DFT results

HSE06 run on hexagonal La2O3 in P-3m1, trigonal, substitutional Ge impurity at the La site adjacent to a substitutional Ge impurity at the La site, charge +1, spin 1/2, about C1 symmetry, nucleus: La with 7 O at 2.31 to 3.03 Å, 4.89 Å from the atom with the most spin (remark: this charge is never the stable one; the isotropic part lacks core polarization) finished: isotropic hyperfine constant a_iso of ¹³⁹La = 13.0 MHz, lanthanum-139 axial hyperfine parameter b (with A∥ = a + 2b) = 2.37 MHz